Relaxed structures from a DFT study of the Pt vacancy on Si-terminated I4/mmm Pt2Si(110)

They can include metastable forms and reference structures, such as a clean host or a free molecule. Learned potentials proposed many of the starting structures, and made any amorphous part.

A slab (Pt47Si32), relaxed in r2SCAN with the first 32 atoms held:
79
Lattice="3.2715 -12.2163 0 8.7018 8.1442 0 0 0 23" pbc="T T F"
Si 1.636 -6.108 6.5
Si 5.717 -6.108 6.5
Si 1.906 -2.036 6.5
Si 5.987 -2.036 6.5
Si 10.068 -2.036 6.5
Si 2.175 2.036 6.5
Si 6.256 2.036 6.5
Si 6.526 6.108 6.5
Pt 3.406 -10.18 7.894
Pt 5.582 -8.144 7.894
Pt 3.676 -6.108 7.894
Pt 7.757 -6.108 7.894
Pt 1.771 -4.072 7.894
Pt 5.852 -4.072 7.894
Pt 9.933 -4.072 7.894
Pt 3.946 -2.036 7.894
Pt 8.027 -2.036 7.894
Pt 2.041 0 7.894
Pt 6.122 0 7.894
Pt 10.203 0 7.894
Pt 4.216 2.036 7.894
Pt 8.297 2.036 7.894
Pt 6.391 4.072 7.894
Pt 8.567 6.108 7.894
Si 3.541 -8.144 9.289
Si 3.811 -4.072 9.289
Si 7.892 -4.072 9.289
Si 0 0 9.289
Si 4.081 0 9.289
Si 8.162 0 9.289
Si 4.351 4.072 9.289
Si 8.432 4.072 9.289
Pt 5.576 -8.139 10.726
Pt 3.668 -6.105 10.736
Pt 7.744 -6.111 10.726
Pt 5.853 -4.06 10.738
Pt 9.925 -4.078 10.711
Pt 3.943 -2.034 10.732
Pt 6.124 -0.008 10.736
Pt 10.205 -0.003 10.732
Pt 4.22 2.029 10.726
Pt 8.309 2.036 10.738
Pt 6.388 4.058 10.726
Pt 8.56 6.101 10.712
Pt 3.386 -10.194 10.807
Pt 1.774 -4.059 10.757
Pt 8.041 -2.034 10.757
Pt 2.025 -0.02 10.807
Si 2.181 2.041 12.094
Si 6.505 6.088 12.109
Si 5.703 -6.07 12.151
Si 10.098 -2.058 12.215
Si 1.886 -2.004 12.215
Si 5.975 -2.034 12.171
Si 6.294 2.019 12.151
Si 10.339 2.024 12.171
Pt 9.887 -4.099 13.541
Pt 8.538 6.064 13.541
Pt 5.734 -8.045 13.559
Pt 3.66 -6.2 13.601
Pt 7.786 -6.079 13.58
Pt 1.766 -4.103 13.603
Pt 5.862 -4.083 13.59
Pt 3.896 -2.06 13.554
Pt 7.996 -2.039 13.603
Pt 6.029 -0.01 13.601
Pt 10.175 -0.049 13.554
Pt 8.287 2.047 13.59
Pt 4.326 2.181 13.559
Pt 6.422 4.098 13.58
Si 3.578 -8.621 14.364
Si 0.07 0.066 14.371
Si 3.608 0.068 14.365
Pt 1.706 1.596 14.438
Si 3.817 -4.133 14.786
Si 8.102 0.01 14.786
Si 7.893 -4.068 14.874
Si 8.436 4.072 14.874
Si 4.445 4.16 14.942

A slab (Pt47Si32), relaxed in r2SCAN with the first 32 atoms held:
79
Lattice="3.2715 -12.2163 0 8.7018 8.1442 0 0 0 23" pbc="T T F"
Si 1.636 -6.108 6.5
Si 5.717 -6.108 6.5
Si 1.906 -2.036 6.5
Si 5.987 -2.036 6.5
Si 10.068 -2.036 6.5
Si 2.175 2.036 6.5
Si 6.256 2.036 6.5
Si 6.526 6.108 6.5
Pt 3.406 -10.18 7.894
Pt 5.582 -8.144 7.894
Pt 3.676 -6.108 7.894
Pt 7.757 -6.108 7.894
Pt 1.771 -4.072 7.894
Pt 5.852 -4.072 7.894
Pt 9.933 -4.072 7.894
Pt 3.946 -2.036 7.894
Pt 8.027 -2.036 7.894
Pt 2.041 0 7.894
Pt 6.122 0 7.894
Pt 10.203 0 7.894
Pt 4.216 2.036 7.894
Pt 8.297 2.036 7.894
Pt 6.391 4.072 7.894
Pt 8.567 6.108 7.894
Si 3.541 -8.144 9.289
Si 3.811 -4.072 9.289
Si 7.892 -4.072 9.289
Si 0 0 9.289
Si 4.081 0 9.289
Si 8.162 0 9.289
Si 4.351 4.072 9.289
Si 8.432 4.072 9.289
Pt 5.583 -8.133 10.722
Pt 3.687 -6.093 10.717
Pt 7.758 -6.108 10.713
Pt 9.932 -4.083 10.722
Pt 5.853 -4.044 10.73
Pt 3.928 -2.03 10.739
Pt 8.011 -2.038 10.729
Pt 6.122 0 10.713
Pt 4.233 2.039 10.728
Pt 8.315 2.03 10.74
Pt 6.391 4.044 10.73
Pt 8.556 6.093 10.717
Pt 3.406 -10.18 10.803
Pt 1.771 -4.072 10.764
Pt 2.025 -0.016 10.809
Pt 10.218 0.015 10.81
Si 5.742 -6.057 12.117
Si 10.045 -2.052 12.096
Si 2.199 2.051 12.094
Si 6.504 6.058 12.118
Si 1.672 -6.136 12.216
Si 1.869 -2.007 12.216
Si 5.928 -1.991 12.182
Si 6.316 1.989 12.183
Pt 5.718 -8.036 13.566
Pt 3.725 -6.052 13.551
Pt 7.761 -6.107 13.575
Pt 9.802 -4.175 13.566
Pt 1.772 -4.073 13.619
Pt 5.821 -4.066 13.584
Pt 7.924 -2.155 13.553
Pt 3.878 -2.002 13.576
Pt 6.106 -0.002 13.6
Pt 8.363 1.993 13.579
Pt 4.318 2.166 13.551
Pt 6.427 4.064 13.583
Pt 8.519 6.05 13.552
Si 8.767 -0.132 14.323
Si 3.508 0.128 14.328
Si 3.27 -12.175 14.417
Pt 4.869 -10.606 14.395
Si 3.555 -8.185 14.423
Pt 10.666 -1.616 14.396
Si 7.807 -4.132 14.941
Si 3.806 -4.034 14.868
Si 8.441 4.029 14.865
Si 4.441 4.137 14.944

A slab (Pt47Si32), relaxed in r2SCAN with the first 32 atoms held:
79
Lattice="3.2715 -12.2163 0 8.7018 8.1442 0 0 0 23" pbc="T T F"
Si 1.636 -6.108 6.5
Si 5.717 -6.108 6.5
Si 1.906 -2.036 6.5
Si 5.987 -2.036 6.5
Si 10.068 -2.036 6.5
Si 2.175 2.036 6.5
Si 6.256 2.036 6.5
Si 6.526 6.108 6.5
Pt 3.406 -10.18 7.894
Pt 5.582 -8.144 7.894
Pt 3.676 -6.108 7.894
Pt 7.757 -6.108 7.894
Pt 1.771 -4.072 7.894
Pt 5.852 -4.072 7.894
Pt 9.933 -4.072 7.894
Pt 3.946 -2.036 7.894
Pt 8.027 -2.036 7.894
Pt 2.041 0 7.894
Pt 6.122 0 7.894
Pt 10.203 0 7.894
Pt 4.216 2.036 7.894
Pt 8.297 2.036 7.894
Pt 6.391 4.072 7.894
Pt 8.567 6.108 7.894
Si 3.541 -8.144 9.289
Si 3.811 -4.072 9.289
Si 7.892 -4.072 9.289
Si 0 0 9.289
Si 4.081 0 9.289
Si 8.162 0 9.289
Si 4.351 4.072 9.289
Si 8.432 4.072 9.289
Pt 5.58 -8.12 10.737
Pt 3.683 -6.102 10.746
Pt 7.722 -6.112 10.744
Pt 1.774 -4.075 10.749
Pt 5.852 -4.062 10.737
Pt 3.953 -2.034 10.725
Pt 8.03 -2.039 10.72
Pt 6.125 0.015 10.722
Pt 10.207 -0.003 10.721
Pt 4.211 2.034 10.722
Pt 8.287 2.035 10.724
Pt 6.389 4.081 10.738
Pt 8.569 6.101 10.682
Pt 3.41 -10.189 10.784
Pt 9.926 -4.091 10.774
Pt 2.023 -0.04 10.819
Si 9.794 -6.096 12.148
Si 10.08 -2.053 12.094
Si 5.994 -1.976 12.149
Si 2.182 2.04 12.087
Si 10.307 2.002 12.141
Si 1.947 -2.079 12.211
Si 6.241 2.049 12.152
Si 5.664 -5.992 12.295
Pt 8.567 5.854 13.412
Pt 3.971 -2.078 13.547
Pt 8.034 -1.846 13.528
Pt 5.687 -8.092 13.563
Pt 3.56 -6.4 13.584
Pt 7.862 -6.06 13.584
Pt 1.833 -4.226 13.605
Pt 6.165 -3.921 13.582
Pt 10.068 -0.024 13.564
Pt 5.987 0.059 13.604
Pt 8.243 2.045 13.569
Pt 4.248 2.167 13.57
Pt 6.389 4.064 13.611
Si 3.517 0.04 14.327
Si 3.501 -8.691 14.401
Si 8.559 -3.988 14.389
Pt 10.587 -2.653 14.415
Pt 1.536 1.437 14.364
Si 8.766 7.824 14.427
Si 4.054 -4.302 14.467
Si 7.661 -8.041 14.918
Si 8.019 0.093 14.899
Si 8.466 4.001 14.903

A slab (Pt47Si32), relaxed in r2SCAN with the first 32 atoms held:
79
Lattice="3.2715 -12.2163 0 8.7018 8.1442 0 0 0 23" pbc="T T F"
Si 1.636 -6.108 6.5
Si 5.717 -6.108 6.5
Si 1.906 -2.036 6.5
Si 5.987 -2.036 6.5
Si 10.068 -2.036 6.5
Si 2.175 2.036 6.5
Si 6.256 2.036 6.5
Si 6.526 6.108 6.5
Pt 3.406 -10.18 7.894
Pt 5.582 -8.144 7.894
Pt 3.676 -6.108 7.894
Pt 7.757 -6.108 7.894
Pt 1.771 -4.072 7.894
Pt 5.852 -4.072 7.894
Pt 9.933 -4.072 7.894
Pt 3.946 -2.036 7.894
Pt 8.027 -2.036 7.894
Pt 2.041 0 7.894
Pt 6.122 0 7.894
Pt 10.203 0 7.894
Pt 4.216 2.036 7.894
Pt 8.297 2.036 7.894
Pt 6.391 4.072 7.894
Pt 8.567 6.108 7.894
Si 3.541 -8.144 9.289
Si 3.811 -4.072 9.289
Si 7.892 -4.072 9.289
Si 0 0 9.289
Si 4.081 0 9.289
Si 8.162 0 9.289
Si 4.351 4.072 9.289
Si 8.432 4.072 9.289
Pt 3.419 -10.177 10.652
Pt 5.591 -8.122 10.736
Pt 3.678 -6.095 10.724
Pt 7.76 -6.1 10.728
Pt 5.846 -4.058 10.735
Pt 3.949 -2.025 10.741
Pt 7.991 -2.042 10.715
Pt 6.117 0.007 10.725
Pt 8.294 2.02 10.727
Pt 4.238 2.05 10.731
Pt 6.397 4.055 10.733
Pt 1.752 -4.098 10.751
Pt 9.938 -4.058 10.787
Pt 2.056 0.021 10.785
Pt 10.214 0.014 10.806
Pt 8.558 6.112 10.787
Si 5.473 -10.151 12.121
Si 5.715 -6.088 12.147
Si 9.78 -6.115 12.097
Si 1.898 -2.032 12.096
Si 10.011 -2.028 12.125
Si 5.989 -2 12.201
Si 6.266 1.986 12.208
Si 10.332 1.995 12.247
Pt 3.387 -9.932 13.317
Pt 8.054 -2.045 13.536
Pt 5.508 -8.127 13.639
Pt 7.664 -6.242 13.58
Pt 3.703 -6.06 13.556
Pt 5.971 -4.079 13.601
Pt 1.861 -4.016 13.597
Pt 3.978 -2.096 13.569
Pt 6.101 0.013 13.631
Pt 4.134 2.001 13.577
Pt 8.325 2.229 13.553
Pt 6.238 4.032 13.562
Pt 10.396 -5.537 14.371
Si 8.429 -4.143 14.35
Pt 1.314 -1.312 14.354
Si 3.329 -0.005 14.358
Si 8.422 4.568 14.403
Si 11.741 -3.673 14.509
Si 8.372 0.139 14.513
Si 3.347 -7.981 14.804
Si 3.938 -4.099 14.874
Si 4.246 3.973 14.93
Pt 10.181 -1.1 15.113

A slab (Pt47Si32), relaxed in r2SCAN with the first 32 atoms held:
79
Lattice="3.2715 -12.2163 0 8.7018 8.1442 0 0 0 23" pbc="T T F"
Si 1.636 -6.108 6.5
Si 5.717 -6.108 6.5
Si 1.906 -2.036 6.5
Si 5.987 -2.036 6.5
Si 10.068 -2.036 6.5
Si 2.175 2.036 6.5
Si 6.256 2.036 6.5
Si 6.526 6.108 6.5
Pt 3.406 -10.18 7.894
Pt 5.582 -8.144 7.894
Pt 3.676 -6.108 7.894
Pt 7.757 -6.108 7.894
Pt 1.771 -4.072 7.894
Pt 5.852 -4.072 7.894
Pt 9.933 -4.072 7.894
Pt 3.946 -2.036 7.894
Pt 8.027 -2.036 7.894
Pt 2.041 0 7.894
Pt 6.122 0 7.894
Pt 10.203 0 7.894
Pt 4.216 2.036 7.894
Pt 8.297 2.036 7.894
Pt 6.391 4.072 7.894
Pt 8.567 6.108 7.894
Si 3.541 -8.144 9.289
Si 3.811 -4.072 9.289
Si 7.892 -4.072 9.289
Si 0 0 9.289
Si 4.081 0 9.289
Si 8.162 0 9.289
Si 4.351 4.072 9.289
Si 8.432 4.072 9.289
Pt 7.731 -6.129 10.715
Pt 5.838 -4.071 10.72
Pt 9.926 -4.092 10.696
Pt 3.93 -2.032 10.73
Pt 8.031 -2.039 10.729
Pt 6.133 0.001 10.727
Pt 10.218 -0.001 10.733
Pt 4.244 2.042 10.705
Pt 6.397 4.051 10.73
Pt 8.561 6.093 10.706
Pt 3.407 -10.183 10.776
Pt 5.571 -8.145 10.785
Pt 3.668 -6.113 10.804
Pt 1.78 -4.067 10.758
Pt 2.027 -0.016 10.797
Pt 8.333 2.038 10.769
Si 5.704 -6.109 12.133
Si 9.781 -6.12 12.105
Si 10.095 -2.109 12.13
Si 5.954 -2.025 12.147
Si 2.197 2.029 12.083
Si 1.663 -6.121 12.219
Si 1.876 -1.962 12.227
Si 6.324 2.008 12.184
Pt 7.833 -5.957 13.547
Pt 9.888 -4.033 13.539
Pt 10.047 -0.229 13.536
Pt 4.294 2.108 13.5
Pt 8.479 6.18 13.535
Pt 1.6 -3.964 13.593
Pt 5.927 -4.036 13.555
Pt 3.896 -2.084 13.578
Pt 7.971 -2.054 13.563
Pt 6.007 -0.059 13.588
Pt 8.284 2.063 13.648
Pt 6.311 4.107 13.585
Si 3.309 -12.056 14.433
Pt 4.943 -10.517 14.393
Si 3.629 -8.514 14.378
Si 7.254 -8.065 14.436
Pt 5.314 -6.814 14.406
Pt 2.715 -6.281 14.404
Si 3.534 0.061 14.351
Si 3.828 -4.292 14.528
Si 8.033 -0.022 14.812
Si 7.918 -3.996 14.941
Si 8.307 4.172 14.851

A slab (Pt47Si32), relaxed in r2SCAN with the first 32 atoms held:
79
Lattice="3.2715 -12.2163 0 8.7018 8.1442 0 0 0 23" pbc="T T F"
Si 1.636 -6.108 6.5
Si 5.717 -6.108 6.5
Si 1.906 -2.036 6.5
Si 5.987 -2.036 6.5
Si 10.068 -2.036 6.5
Si 2.175 2.036 6.5
Si 6.256 2.036 6.5
Si 6.526 6.108 6.5
Pt 3.406 -10.18 7.894
Pt 5.582 -8.144 7.894
Pt 3.676 -6.108 7.894
Pt 7.757 -6.108 7.894
Pt 1.771 -4.072 7.894
Pt 5.852 -4.072 7.894
Pt 9.933 -4.072 7.894
Pt 3.946 -2.036 7.894
Pt 8.027 -2.036 7.894
Pt 2.041 0 7.894
Pt 6.122 0 7.894
Pt 10.203 0 7.894
Pt 4.216 2.036 7.894
Pt 8.297 2.036 7.894
Pt 6.391 4.072 7.894
Pt 8.567 6.108 7.894
Si 3.541 -8.144 9.289
Si 3.811 -4.072 9.289
Si 7.892 -4.072 9.289
Si 0 0 9.289
Si 4.081 0 9.289
Si 8.162 0 9.289
Si 4.351 4.072 9.289
Si 8.432 4.072 9.289
Pt 3.656 -6.106 10.71
Pt 7.783 -6.105 10.745
Pt 1.768 -4.056 10.726
Pt 9.928 -4.097 10.745
Pt 3.974 -2.038 10.724
Pt 2.043 0.007 10.704
Pt 6.122 -0.028 10.724
Pt 10.202 0.02 10.71
Pt 4.21 2.035 10.704
Pt 8.281 2.04 10.726
Pt 6.391 4.079 10.74
Pt 8.56 6.109 10.74
Pt 3.39 -10.18 10.781
Pt 5.583 -8.127 10.781
Pt 5.854 -4.101 10.75
Pt 8.056 -2.04 10.75
Si 5.419 -10.15 12.111
Si 1.945 -2.021 12.117
Si 6.239 1.998 12.117
Si 5.69 -6.154 12.193
Si 6.035 -2.088 12.156
Si 10.116 -2.013 12.192
Si 10.269 2.11 12.159
Si 6.581 6.05 12.289
Pt 3.633 -6.038 13.489
Pt 2.206 -0.01 13.499
Pt 10.136 0.048 13.488
Pt 4.215 1.871 13.499
Pt 7.688 -6.135 13.577
Pt 5.852 -4.1 13.613
Pt 1.71 -3.961 13.571
Pt 9.964 -4.004 13.577
Pt 4.007 -2.083 13.564
Pt 8.055 -2.038 13.613
Pt 6.165 -0.064 13.564
Pt 8.19 2.104 13.571
Pt 6.103 3.958 13.579
Pt 8.7 6.389 13.579
Si 3.388 -11.621 14.411
Si 7.021 -8.221 14.411
Pt 5.015 -9.718 14.547
Si 3.503 -8.103 14.485
Si 8.211 4.309 14.5
Si 3.762 -4.085 14.821
Si 7.921 -4.102 14.799
Si 8.179 0.048 14.821
Si 4.171 -0.096 14.892

A slab (Pt47Si32), relaxed in r2SCAN with the first 32 atoms held:
79
Lattice="3.2715 -12.2163 0 8.7018 8.1442 0 0 0 23" pbc="T T F"
Si 1.636 -6.108 6.5
Si 5.717 -6.108 6.5
Si 1.906 -2.036 6.5
Si 5.987 -2.036 6.5
Si 10.068 -2.036 6.5
Si 2.175 2.036 6.5
Si 6.256 2.036 6.5
Si 6.526 6.108 6.5
Pt 3.406 -10.18 7.894
Pt 5.582 -8.144 7.894
Pt 3.676 -6.108 7.894
Pt 7.757 -6.108 7.894
Pt 1.771 -4.072 7.894
Pt 5.852 -4.072 7.894
Pt 9.933 -4.072 7.894
Pt 3.946 -2.036 7.894
Pt 8.027 -2.036 7.894
Pt 2.041 0 7.894
Pt 6.122 0 7.894
Pt 10.203 0 7.894
Pt 4.216 2.036 7.894
Pt 8.297 2.036 7.894
Pt 6.391 4.072 7.894
Pt 8.567 6.108 7.894
Si 3.541 -8.144 9.289
Si 3.811 -4.072 9.289
Si 7.892 -4.072 9.289
Si 0 0 9.289
Si 4.081 0 9.289
Si 8.162 0 9.289
Si 4.351 4.072 9.289
Si 8.432 4.072 9.289
Pt 3.401 -10.191 10.703
Pt 3.668 -6.108 10.717
Pt 7.735 -6.123 10.703
Pt 5.844 -4.081 10.739
Pt 9.928 -4.065 10.722
Pt 1.778 -4.033 10.747
Pt 3.944 -2.036 10.719
Pt 8.008 -2.044 10.727
Pt 6.12 -0.012 10.729
Pt 10.206 0.019 10.701
Pt 4.208 2.035 10.725
Pt 8.311 2.05 10.723
Pt 6.386 4.07 10.7
Pt 8.566 6.119 10.712
Pt 2.046 0.008 10.797
Pt 5.516 -8.213 11.077
Si 10.015 -2.007 12.104
Si 6.308 2.019 12.116
Si 6.53 6.113 12.106
Si 5.713 -6.068 12.195
Si 5.992 -2.063 12.158
Si 1.875 -1.956 12.22
Si 10.31 2.081 12.154
Si 2.208 1.858 12.324
Pt 3.259 -10.097 13.502
Pt 3.614 -6.052 13.532
Pt 7.839 -6.035 13.535
Pt 3.917 -2.097 13.502
Pt 10.157 0.067 13.521
Pt 6.37 4.096 13.533
Pt 8.518 6.092 13.542
Pt 5.899 -4.075 13.616
Pt 9.983 -4.052 13.581
Pt 1.716 -4.03 13.601
Pt 8.065 -2.055 13.581
Pt 6.137 -0.085 13.585
Pt 4.415 2.048 13.558
Pt 8.268 2.076 13.578
Si 4.508 -8.161 13.829
Si 6.852 -8.096 13.961
Si 3.993 -0.092 14.64
Si 0.191 -0.03 14.609
Si 3.799 -4.073 14.791
Si 7.961 -4.068 14.847
Si 8.191 0.011 14.769
Pt 2.13 1.143 14.785
Si 8.336 4.103 14.816

A slab (Pt47Si32), relaxed in r2SCAN with the first 32 atoms held:
79
Lattice="3.2715 -12.2163 0 8.7018 8.1442 0 0 0 23" pbc="T T F"
Si 1.636 -6.108 6.5
Si 5.717 -6.108 6.5
Si 1.906 -2.036 6.5
Si 5.987 -2.036 6.5
Si 10.068 -2.036 6.5
Si 2.175 2.036 6.5
Si 6.256 2.036 6.5
Si 6.526 6.108 6.5
Pt 3.406 -10.18 7.894
Pt 5.582 -8.144 7.894
Pt 3.676 -6.108 7.894
Pt 7.757 -6.108 7.894
Pt 1.771 -4.072 7.894
Pt 5.852 -4.072 7.894
Pt 9.933 -4.072 7.894
Pt 3.946 -2.036 7.894
Pt 8.027 -2.036 7.894
Pt 2.041 0 7.894
Pt 6.122 0 7.894
Pt 10.203 0 7.894
Pt 4.216 2.036 7.894
Pt 8.297 2.036 7.894
Pt 6.391 4.072 7.894
Pt 8.567 6.108 7.894
Si 3.541 -8.144 9.289
Si 3.811 -4.072 9.289
Si 7.892 -4.072 9.289
Si 0 0 9.289
Si 4.081 0 9.289
Si 8.162 0 9.289
Si 4.351 4.072 9.289
Si 8.432 4.072 9.289
Pt 5.577 -8.146 10.716
Pt 3.684 -6.098 10.719
Pt 7.757 -6.101 10.704
Pt 5.845 -4.053 10.72
Pt 3.921 -2.032 10.747
Pt 8.007 -2.045 10.719
Pt 6.124 0.002 10.721
Pt 4.234 2.036 10.733
Pt 8.302 2.04 10.737
Pt 6.397 4.075 10.734
Pt 8.576 6.117 10.746
Pt 3.405 -10.179 10.791
Pt 1.767 -4.07 10.78
Pt 9.94 -4.077 10.769
Pt 2.031 -0.009 10.8
Pt 10.212 0.03 10.799
Si 5.742 -6.082 12.109
Si 9.754 -6.081 12.136
Si 10.03 -2.033 12.059
Si 2.196 2.047 12.093
Si 1.669 -6.131 12.218
Si 1.881 -2.024 12.231
Si 5.964 -2.013 12.163
Si 6.277 2.007 12.182
Pt 7.816 -6.157 13.544
Pt 3.715 -6.137 13.549
Pt 5.722 -8.02 13.562
Pt 5.939 -4.153 13.578
Pt 4.027 -2.214 13.578
Pt 7.928 -2.14 13.553
Pt 6.108 0.029 13.606
Pt 8.362 1.97 13.561
Pt 4.221 2.139 13.59
Pt 6.386 4.009 13.584
Pt 8.344 5.979 13.566
Pt 1.784 -4.099 13.66
Pt 4.627 -10.423 14.282
Si 8.812 -0.139 14.324
Si 3.482 -8.298 14.408
Pt 10.582 -1.832 14.359
Pt 1.835 -0.863 14.367
Si 11.637 -4.011 14.464
Si 3.925 0.037 14.524
Si 8.136 -4.162 14.637
Si 3.897 -4.175 14.87
Si 8.409 3.976 14.864
Si 4.41 4.111 14.958

A slab (Pt47Si32), relaxed in r2SCAN with the first 32 atoms held:
79
Lattice="3.2715 -12.2163 0 8.7018 8.1442 0 0 0 23" pbc="T T F"
Si 1.636 -6.108 6.5
Si 5.717 -6.108 6.5
Si 1.906 -2.036 6.5
Si 5.987 -2.036 6.5
Si 10.068 -2.036 6.5
Si 2.175 2.036 6.5
Si 6.256 2.036 6.5
Si 6.526 6.108 6.5
Pt 3.406 -10.18 7.894
Pt 5.582 -8.144 7.894
Pt 3.676 -6.108 7.894
Pt 7.757 -6.108 7.894
Pt 1.771 -4.072 7.894
Pt 5.852 -4.072 7.894
Pt 9.933 -4.072 7.894
Pt 3.946 -2.036 7.894
Pt 8.027 -2.036 7.894
Pt 2.041 0 7.894
Pt 6.122 0 7.894
Pt 10.203 0 7.894
Pt 4.216 2.036 7.894
Pt 8.297 2.036 7.894
Pt 6.391 4.072 7.894
Pt 8.567 6.108 7.894
Si 3.541 -8.144 9.289
Si 3.811 -4.072 9.289
Si 7.892 -4.072 9.289
Si 0 0 9.289
Si 4.081 0 9.289
Si 8.162 0 9.289
Si 4.351 4.072 9.289
Si 8.432 4.072 9.289
Pt 5.584 -8.137 10.737
Pt 3.695 -6.085 10.726
Pt 7.745 -6.115 10.681
Pt 5.85 -4.044 10.7
Pt 8.017 -2.041 10.718
Pt 6.121 -0.016 10.74
Pt 4.228 2.022 10.747
Pt 8.297 2.033 10.743
Pt 6.372 4.002 10.704
Pt 8.582 6.122 10.742
Pt 3.428 -10.158 10.769
Pt 1.77 -4.065 10.781
Pt 3.924 -2.024 10.751
Pt 2.031 0.002 10.803
Pt 10.236 0.088 10.761
Pt 9.929 -4.072 10.931
Si 10.07 -1.895 12.029
Si 6.48 5.971 12.049
Si 5.757 -6.044 12.114
Si 2.209 2.06 12.097
Si 1.661 -6.113 12.23
Si 1.872 -2.009 12.233
Si 5.974 -2.038 12.185
Si 6.267 1.965 12.204
Pt 3.71 -6.106 13.546
Si 9.368 -4.156 13.536
Pt 5.766 -7.944 13.597
Pt 7.852 -6.04 13.563
Pt 5.901 -4.14 13.566
Pt 4.009 -2.169 13.583
Pt 7.958 -2.246 13.559
Pt 6.146 -0.013 13.647
Pt 8.356 1.946 13.565
Pt 4.223 2.16 13.627
Pt 6.385 4.004 13.572
Pt 8.32 5.983 13.572
Pt 1.797 -4.073 13.661
Pt 4.6 -10.348 14.256
Si 3.497 -8.228 14.437
Pt 10.561 -1.714 14.359
Pt 1.809 -0.82 14.356
Si 8.652 -0.182 14.399
Si 11.646 -3.948 14.516
Si 3.924 0.051 14.538
Si 8.421 3.973 14.84
Si 7.716 -7.996 14.939
Si 3.93 -4.142 14.873

A slab (Pt47Si32), relaxed in r2SCAN with the first 32 atoms held:
79
Lattice="3.2715 -12.2163 0 8.7018 8.1442 0 0 0 23" pbc="T T F"
Si 1.636 -6.108 6.5
Si 5.717 -6.108 6.5
Si 1.906 -2.036 6.5
Si 5.987 -2.036 6.5
Si 10.068 -2.036 6.5
Si 2.175 2.036 6.5
Si 6.256 2.036 6.5
Si 6.526 6.108 6.5
Pt 3.406 -10.18 7.894
Pt 5.582 -8.144 7.894
Pt 3.676 -6.108 7.894
Pt 7.757 -6.108 7.894
Pt 1.771 -4.072 7.894
Pt 5.852 -4.072 7.894
Pt 9.933 -4.072 7.894
Pt 3.946 -2.036 7.894
Pt 8.027 -2.036 7.894
Pt 2.041 0 7.894
Pt 6.122 0 7.894
Pt 10.203 0 7.894
Pt 4.216 2.036 7.894
Pt 8.297 2.036 7.894
Pt 6.391 4.072 7.894
Pt 8.567 6.108 7.894
Si 3.541 -8.144 9.289
Si 3.811 -4.072 9.289
Si 7.892 -4.072 9.289
Si 0 0 9.289
Si 4.081 0 9.289
Si 8.162 0 9.289
Si 4.351 4.072 9.289
Si 8.432 4.072 9.289
Pt 5.584 -8.14 10.719
Pt 3.658 -6.112 10.737
Pt 7.752 -6.103 10.718
Pt 1.757 -4.09 10.732
Pt 5.859 -4.066 10.742
Pt 9.943 -4.06 10.721
Pt 3.959 -2.042 10.721
Pt 8.056 -2.022 10.749
Pt 2.036 -0.014 10.696
Pt 6.117 0.007 10.735
Pt 10.202 -0.001 10.722
Pt 8.269 2.029 10.749
Pt 6.383 4.077 10.719
Pt 8.565 6.104 10.729
Pt 3.434 -10.172 10.808
Pt 4.191 2.028 10.806
Si 5.684 -6.096 12.145
Si 9.809 -6.089 12.119
Si 1.904 -2.083 12.118
Si 6.02 -2.031 12.156
Si 10.139 -2.043 12.214
Si 2.176 2.028 12.223
Si 10.305 2.036 12.161
Si 6.195 2.075 12.195
Pt 2.054 -0.063 13.45
Pt 5.657 -8.143 13.508
Pt 7.759 -6.096 13.542
Pt 3.979 -2.084 13.542
Pt 10.149 -0.011 13.532
Pt 6.123 0.054 13.534
Pt 6.426 4.13 13.54
Pt 3.621 -6.166 13.6
Pt 1.75 -4.062 13.582
Pt 5.867 -4.091 13.586
Pt 9.907 -4.079 13.564
Pt 8.038 -2.037 13.597
Pt 8.263 2.089 13.598
Pt 8.575 6.173 13.607
Si 4.06 0.11 14.539
Si 3.461 -8.324 14.649
Si 4.387 3.976 14.608
Si 3.229 -11.991 14.669
Si 3.809 -4.111 14.786
Si 7.896 -4.085 14.839
Si 8.152 0.024 14.811
Si 8.433 4.133 14.837
Pt 4.58 -10.215 15.018
